crystal	space group	case	functional	remark	result
beta-copper monochloride	-	+1% uniaxial strain parallel to [1-100]	DFT (PBE)	-	total energy per atom referenced to zero strain 0.145 meV atom⁻¹; uniaxial stress σ (positive in tension) 0.302 GPa
Mo4S7Se	Cm	-	r2SCAN+rVV10	doubtful: it includes the strain energy of another functional's geometry	ΔEf -1.01 eV atom⁻¹
TaNb3C4	Pm-3m	-	SevenNet-0 (machine-learned potential)	-	ΔEf -0.56 eV atom⁻¹
CoNiSn8	C222	-	vdW-DF-cx	-	ΔEf -0.07 eV atom⁻¹
CoNiAsI	P3m1	-	DFT (PBEsol)	-	calculated energy gap 0.00 eV
GaAlN2	P4/mmm	+1.6% biaxial strain in the (001) plane	DFT-LDA	-	volume per atom 8.9 Å³/atom
AlN3Sc2	P-3m1	+0.8% uniaxial strain parallel to [0001]	CHGNet 0.3.0+D3(BJ) (machine-learned potential)	-	total energy per atom referenced to zero strain 0.588 meV atom⁻¹; uniaxial stress σ (positive in tension) 2.379 GPa
NbScSi2Te8	Cm	-2.25% [010] uniaxial strain, lateral dimensions fixed	DFT (PBEsol)	-	calculated energy gap 0.00 eV